hydroxylated monoclinic ZrO2(-111) slab carrying 4.5 bridging OH groups per square nanometer, band of the O-H stretch of OH bonded to two Zr (5 modes per cell) at the reacting site before the step O-H* + HfCl4 → O-HfCl3* + HCl, in-plane cell area of 1.3 nm²; rev-vdW-DF2 (remark: not checked against measurements); I_IR per cell (E ⊥ surface) 35 km/mol
the gas-phase dissociative electron attachment e⁻ + InHCl2 → InHCl⁻ + Cl; PBE0-D3(BJ)//ωB97X-D3(BJ) (remark: not checked against measurements); thermodynamic threshold (T = 0 K) 1.75 eV
zinc-blende SiGe, defect pair of substitutional phosphorus on the germanium site and substitutional antimony on the silicon site (P_Ge–Sb_Si), chemically ordered alloy, most stable configuration at every charge state; DD-r²SCAN (remark: not checked against measurements); minimum eigenvalue of the elastic dipole tensor P(q = +1), electron chemical potential at the VBM (positive for a defect that expands the host) 2.7 eV; middle principal elastic dipole moment at charge +1, Fermi level at VBM (sign convention: positive expands the crystal) 2.7 eV; largest elastic dipole eigenvalue at charge +1, Fermi energy at the valence-band maximum (positive if the lattice expands) 11.4 eV
reaction MoCpCl2* → MoCl2* + (Cp)* on Mo(110); RPBE//rev-vdW-DF2 (remark: only an estimate, as no saddle converged); E_TS − E_IS, with the adsorbed reactant as initial state 1.11 eV
amorphous In-Ga-Zn oxide (In:Ga:Zn = 1:1:4), In atom (bonded to 5 O at 2.08 to 2.37 Å), defect-free, quenched sample 4; LAK on r²SCAN geometries (remark: such values missed their lab check, which had only other elements; a learned potential made the glass); C_Q(¹¹⁵In) -233 MHz
amorphous phase of InGaZnO4 (270 K/ps quench), O atom (bonded to 2 Ga and 1 Zn at 1.87 to 2.00 Å), quenched sample no. 3, free of defects; LAK on r²SCAN geometries (remark: such values missed their lab check; a learned potential made the glass); ¹⁷O quadrupole coupling constant (C_Q) 5.37 MHz
freestanding (011)-oriented HfO2 thin film 8 cation layers thick, cut from the ferroelectric orthorhombic Pca2_1 phase, polar c axis, coverage of 1 HCl per 37 Å² on each face; r²SCAN+rVV10 (remark: not checked against measurements; it may have no barrier to the lower form; only metastable); bulk-normalized polar displacement at the slab center (component along the bulk polarization) 66 %; magnitude of the in-plane cation–anion polar displacement at the film center 0.199 angstrom; polar displacement Δz (cation minus anion) in the central layers of the slab, toward the positive surface 0.071 angstrom
dehydrated a-SiO2 (1.4 free OH nm⁻², strained and exposed Si), reaction SiH4 → SiH3* + H* (opening one of the surface's Si-O bonds), A = 1.45 nm² per cell; r²SCAN+rVV10 (remark: one patch of a glass that a learned potential made; the slab has a lower form); Si–O separation at the saddle point for the bond that forms 2.12 angstrom; H–Si separation at the saddle point for the bond that forms 1.68 angstrom; d_TS(Si–H) of the bond cleaved in the reaction 1.59 angstrom; d_TS(O–Si) of the bond cleaved in the reaction 1.79 angstrom; lower bound on the imaginary frequency of the transition state 142 cm-1; ΔZPE‡ relative to the separated reactants 0.08 eV
third transition state in the aqueous cleavage of the Ge-N bond of Ge(OH)3-NH2 (a cluster model of the oxidised surface of a nitride of Ge) by F⁻, 3 further explicit waters, etchant at 1 mol/L, associative path; at this point: H transfer; ωB97M-V/SMD//B3LYP-D4; Wiberg bond index of the Ge–N bond to the leaving group 0.43; IAO charge on the central Ge atom 1.72 e; IAO charge q(N) of the leaving atom -0.75 e
hexagonal WAl5 in #182, (10-10) surface plane, outer planes as cut: Al3W/Al3W/Al4/AlW at depths of 0.0/1.4/2.8/4.2 Å; RPBE//rev-vdW-DF2 (remark: not checked against measurements); work function 4.04 eV
Si(110), with one H on each top Si atom, etch step H2O2(g) → H2O (near the surface, with no covalent bond to it) + O (on the site's own Si and its neighbour Si), with the surface's Si-Si (the named bond) parted (the first reaction of H2O2 near the Si-Si chain bond of (*Si)(*SiH)SiF2; once the site has reacted with 1 HF), 1.25 nm² cell; r²SCAN+rVV10; scissile O–O bond length in the transition-state geometry 1.64 angstrom; lower bound on the imaginary frequency of the transition state 301 cm-1
amorphous In3GaZn2O8 capped with amorphous Al2O3, In atom (bonded to 4 O at 2.04 to 2.12 Å; 3.6 Å from the defect's centre; 4.9 Å into the amorphous In3GaZn2O8 from the interface) at an O vacancy with added 2 H (charge +3; spin moment 1 μB; 1.9 Å into the amorphous In3GaZn2O8 from the interface) in a stack; HSE06 ΔSCF (remark: atoms' shifts narrowly missed their lab check; one small model of the interface; the mean of any spin-split line; includes a wider rearrangement of the stack; the passivant doesn't stay bonded at the defect); change in the same atom's In 3d binding energy on introducing the defect 1.37 eV
isolated neutral Co–In atom pair, for the lowest-energy unrestricted determinant found; scalar-relativistic LDA (remark: unlike r2SCAN's); N↑ − N↓ at 0.3 Å separation 2; N↑ − N↓ at 1.5 Å separation 0.00
self-trapped-hole peroxide state (q = +2) in a-In-Ga-Zn-O with In:Ga:Zn = 1:2:1, on atoms within a few Å of an O site at the VBM, initial bond lengths O–Ga 1.88 Å and O–Zn 1.95, 2.00, 2.08 Å; HISS (remark: a learned potential made the glass; not checked against measurements, and a related check on crystals missed; one site in one model); (0/+2) transition level below the conduction band 2.01 eV; (0/+2) transition level above the valence band 1.57 eV
bare RuAl(110) surface, surface Ru atom (bonded to H, 6 Al and 4 Ru, and to C of the adsorbate; 0.1 Å above the adsorbate-free surface's top heavy atom) beside reacted AlMe2(OiPr) (split into C4H10AlO (on Al and Ru) and CH3 (on Ru)), at a coverage of 1.00/nm²; PBEsol ΔSCF on r²SCAN+rVV10 geometries (remark: its lab check passed, but had no case like this; other products may be lower); binding energy offset of the ruthenium 3d5/2 photoemission peak from the substrate's own peak 0.11 eV
bare Ru(0001) surface, ordered monolayer of the thiol C12H26S (R-SH → RS* + ½ H2, R = dodecyl); BEEF-vdW on rev-vdW-DF2 geometries (remark: not checked against measurements; a small difference, which magnifies errors); grafting energy per additional molecule between grafting densities of 3.97 and 4.54 nm⁻² (negative = favourable) -2.2 eV; grafting energy per additional molecule between grafting densities of 4.54 and 5.29 nm⁻² (negative = favourable) -3.7 eV